Simulation summary

We ran SevenNet-0 (machine-learned potential) on Ti2GeO6 (C2) and found that its bulk modulus is 17 GPa.
When Bi4S4ICl3 (Pm) is calculated with SevenNet-0+D3(BJ) (machine-learned potential), the bulk modulus is 23 GPa.